First-principles data

With r2SCAN ΔSCF on r2SCAN+rVV10 geometries, we obtain for an F atom (in F4W; bonded to W; one of 2 alike) of the adsorbed product of the step WF5* → WF4* + F* (earlier: WF6 dissociates at its bond to F) on bare alpha-Al<sub>2</sub>O<sub>3</sub> (0001) (at a coverage of 0.73/nm²) (remark: not checked against measurements; the product may have lower forms; less sure, as electrons probably drifted into a level that the hole pulls down) a core-level F 1s binding-energy shift (relative to F bonded to W in gaseous WF6) of -3.03 eV and a final-state (screening) part of the F 1s shift (relative to F bonded to W in gaseous WF6) of -1.45 eV. Calculations on a Ga atom (bonded to 4 O; 3.36 Å from the defect) at an O vacancy holding two H (charge +2; as one H on metal and a hydroxyl; the missing O was bonded to 2 Ga and 1 Zn; nearest metals Ga at 1.7 Å, Ga at 1.9 Å, Zn at 2.3 Å, Zn at 2.7 Å and Ga at 3.4 Å) in amorphous Ga-Zn oxide (Ga:Zn = 1:1) with r²SCAN (remark: not checked against measurements; a learned potential made the glass; without the cell's charged background, about 0.2 eV higher per unit of positive charge; with the core hole its sign may differ) yield an initial-state Ga 1s binding-energy shift (relative to its element's mean in the defect-free film) of 0.74 eV and an initial-state Ga 1s binding-energy shift (relative to the same atom without the defect) of 0.33 eV. With r2SCAN on r2SCAN+rVV10 geometries, we obtain for an O atom (bonded to H and C; donating an H bond to N) of intact adsorbed HCOOH on clean β-Si<sub>3</sub>N<sub>4</sub>(0001) slab (at a coverage of 0.67/nm²) (remark: the surface is metastable, as it has a lower form; at best metastable, as a reacted form is lower) a Bader charge of O (ground state) of -1.22 e, a Bader charge of O (with the core hole, counting its charge) of -0.73 e and an adsorbate's gain of Bader electrons with the core hole (which overstates the charge transfer) of 0.31. With HSE, we obtain for Pt<sub>i</sub> in wurtzite CdS (space group P6<sub>3</sub>mc) (remark: a lower state may be missing; a charge may not be stable; this method missed its lab check on levels) an emission width at 300 K (electron capture at charge +1) of 0.35 eV. With HSE, we obtain for Ni on Ti's site in anatase TiO2 (space group I41/amd) (charge +1, spin 1/2, about Cs symmetry, nucleus: O with 3 Ti at 1.92 to 2.00 Å, 2.74 Å from the atom with the most spin, mean of 2 alike) (remark: a lower, rearranged state exists) a principal ¹⁷O hyperfine value (smallest in size) of -1.84 MHz, a principal ¹⁷O hyperfine value (middle in size) of -1.98 MHz, a principal ¹⁷O hyperfine value (largest in size) of -18.0 MHz and a core-polarization part of the isotropic ¹⁷O hyperfine coupling of 4.35 MHz. Calculations on a freestanding [100]-oriented nanowire, 1.95 nm in diameter, of Mo (space group Im-3m) (resolved by projection on spheres around the atoms, axial current, 300 K, 60 atoms in the 1D unit cell) with r²SCAN yield a share of the ballistic conductance (on the undercoordinated atoms) of 59.0 %. Calculations on C<sub>2</sub>H<sub>2</sub> on the mixed cobalt/silicon-terminated CoSi<sub>2</sub> (110) surface with rev-vdW-DF2 (remark: this method missed its lab check on binding energies) yield a harmonic free energy of adsorption at 10 Pa (200 °C) of -1.34 eV, a harmonic free energy of adsorption at 10 Pa (300 °C) of -1.08 eV and a harmonic free energy of adsorption at 10 Pa (400 °C) of -0.82 eV. Calculations on an H atom (neighbours Zn at 1.64 Å (which has 3 O), Zn at 1.79 Å (4 O); nearest O at 2.77 and 2.79 Å) at interstitial H (charge -1; as H on metal; nearest metals Zn at 1.6 Å, Zn at 1.8 Å, Zn at 3.0 Å, Zn at 3.6 Å and Ga at 3.7 Å) in a-InGaZnO (In:Ga:Zn = 3:1:2) with LAK on r2SCAN geometries (remark: such values missed their lab check, which had only other elements; a learned potential made the glass; usually not the lowest form at this charge; includes a lasting rearrangement of the glass) yield a quadrupole coupling C_Q of ²H of 0.062 MHz and a field-gradient asymmetry η of 0.29. With r2SCAN+rVV10, we obtain for an antiparallel bilayer of GaSe-type AlS on GaS with its upper layer shifted 1/6 of the cell's long diagonal from AbbA AccA stacking (sites lettered from the bottom, anions in capitals, strained to a common lattice, AbbA BaaB is at 1/3) (remark: not checked against measurements) an energy relative to AbbA BaaB stacking of 36.82 meV per unit cell, an interlayer spacing between the facing atomic planes of 3.566 Å and an electrostatic potential step (vacuum above minus below) of 13.6 mV. Calculations on Al on Hf's site next to Ta on Hf's site in HfO2 (space group Pca21) (in its lowest form at each charge) with r²SCAN (remark: not checked against measurements) yield a relaxation volume (charge 0) of -6.0 Å³, a slope of the formation energy with tensile biaxial strain in the (001) plane (charge 0) of 92 meV/% and a slope of the formation energy with tensile strain under uniaxial stress along [100] (charge 0) of -17 meV/%. With r²SCAN, we obtain for the C vacancy at the Lomer edge dislocation in C (space group Fd-3m) (Burgers vector 1/2⟨110⟩, line along ⟨110⟩, glide plane (001), core structure: 5/7 ring, one defect per 10.1 Å of line) (remark: this method missed its lab check in Si; the crystal between the cell's cores is strongly sheared) a binding energy to the dislocation (positive if they attract, charge -1) of 2.34 eV, a binding energy to the dislocation (positive if they attract, charge +1) of 2.14 eV, a binding energy to the dislocation (positive if they attract, charge 0) of 2.27 eV and a binding energy to the dislocation (positive if they attract, charge -2) of 3.57 eV. With HSE, we obtain for a missing aluminum atom near the interface of Al<sub>0.25</sub>Ga<sub>0.75</sub>N coherently grown on GaN(0001) (4.2 Å deep on the Al<sub>0.25</sub>Ga<sub>0.75</sub>N side of interface 1 with Ga-polar (0001) GaN, 4 N neighbours) (remark: one site in one model; a broken-symmetry spin state) a net spin moment (charge state +1) of 0.00 μB, a shortest distance across the vacancy, N-N (charge state +1) of 3.55 Å and a largest Hirshfeld spin of one atom, on N (charge state +1) of -0.76 μB. With HSE06 ΔSCF on r2SCAN geometries, we obtain for an O atom (neighbours In at 2.02 Å (which has 5 O), In at 2.11 Å (6 O), In at 2.12 Å (6 O); 2.58 Å from the defect) at interstitial H (charge -1; as H on metal; nearest metals In at 1.8 Å, In at 2.1 Å, In at 2.4 Å, Zn at 3.0 Å and Zn at 3.1 Å) in amorphous In-Zn oxide (In:Zn = 2:1) (remark: not checked against measurements; a learned potential made the glass; usually not the lowest form at this charge; without the cell's charged background, about 0.2 eV higher per unit of positive charge) a core-level O 1s binding-energy shift (relative to its element's mean in the defect-free film) of -1.11 eV. Calculations on W at the Ir(111)/TiN(111) coincidence interface with N-terminated TiN (one solute per 1.02 nm² of interface, lattice-matched at 16:13 surface cells with a 13.9° twist, mismatch strain of 0.8% and 0.8% taken up by TiN) with GGA-PBEsol (remark: not checked against measurements; an idealized interface, with no sites tried inside the TiN) yield a segregation energy from a substitutional site in bulk Ir (negative if bound) (most stable site) of -1.05 eV. With optB88-vdW on rev-vdW-DF2 geometries, we obtain for an ordered monolayer of the carboxylic acid C11H5F17O2 (R-COOH → RCOO* + ½ H2, R = 1H,1H,2H,2H-perfluorodecyl) on bare Ni(111) (3.21 molecules per nm², 1 per cell) (remark: not checked against measurements; noisy by about 0.05 eV) a work function of the uncoated surface of 5.38 eV. With HSE06 ΔSCF on r2SCAN+rVV10 geometries, we obtain for a Cl atom (in CH3AlCl; bonded to Al, and to La of the surface; accepting 2 H bonds from O) of the adsorbed product of the step O-H* + AlMe2Cl → O-AlMeCl* + CH4 on hydroxylated (0001) slab of hexagonal La<sub>2</sub>O<sub>3</sub> (OH coverage: 10.0 nm⁻²) (at a coverage of 0.83/nm²) (remark: its lab check passed, but had no case like this; one of several forms of this termination; the surface is metastable, as it has a lower form; the product may have lower forms; a little less sure, as it converged slowly) a core-level Cl 2p3/2 binding energy (from the vacuum level of the adsorbate-free surface, calibrated to one measured line) of 202.95 eV.